Simulation summary

With transition-state theory on HSE06-D3(BJ)//r2SCAN+rVV10, we obtain for the reaction N-H* + Si2H6 → N-SiH2(SiH3)* + H2 on amorphous Si3N4 surface with 4.3 NH2 nm⁻² and 4.3 NH nm⁻² (1.16 nm² supercell, gas pressure 10 Pa) (remark: r2SCAN+rVV10 missed its lab check on sticking probabilities; a lower path may exist; its edge-sharing tetrahedra may be unusually reactive; one patch of a glass that a learned potential made; the slab has a lower form) a common logarithm of the net per-site reaction rate in s⁻¹ at 150 °C, competition from other reactions ignored of -8.3, a common logarithm of the net per-site reaction rate in s⁻¹ at 250 °C, competition from other reactions ignored of -6.7, a common logarithm of the net per-site reaction rate in s⁻¹ at 350 °C, competition from other reactions ignored of -5.6 and a common logarithm of the net per-site reaction rate in s⁻¹ at 450 °C, competition from other reactions ignored of -4.9.